Simulation summary

- tetragonal La$_{2}$CoIr$_{3}$Ge$_{4}$ in P$\bar{4}$m2, No. 115: r2SCAN DOS at the Fermi level 0.55 per eV per atom
- orthorhombic LaRuZn$_{4}$ in Pmma, No. 51: r2SCAN DOS at the Fermi level 0.45 per eV per atom
- PrRu2P2 in I4/mmm, No. 139: r2SCAN DOS at the Fermi level 0.39 per eV per atom
- Li2ScNpS4 in P2/m: r2SCAN DOS at the Fermi level 0.026 per eV per atom
- Y3RhSn3 in C2/m: r2SCAN DOS at the Fermi level 0.58 per eV per atom
- monoclinic Nd$_{5}$Cu$_{5}$O$_{13}$ in P2/m, No. 10: r2SCAN DOS at the Fermi level 0.12 per eV per atom
- tetragonal sodium zinc antimonide in P4/nmm, No. 129: r2SCAN DOS at the Fermi level 0.080 per eV per atom
- orthorhombic HoPdSn in Pnma, No. 62: r2SCAN DOS at the Fermi level 0.41 per eV per atom
- tetragonal BaCu$_{6}$As$_{2}$ in P4/mmm, No. 123: r2SCAN DOS at the Fermi level 0.33 per eV per atom
- monoclinic YFeGe$_{2}$ in P2$_{1}$/m, No. 11: r2SCAN DOS at the Fermi level 0.49 per eV per atom
- CaYMg17 in R3m: r2SCAN DOS at the Fermi level 0.42 per eV per atom
- tetragonal Ag$_{9}$InGa$_{2}$ in P4/mmm, No. 123: r2SCAN DOS at the Fermi level 0.31 per eV per atom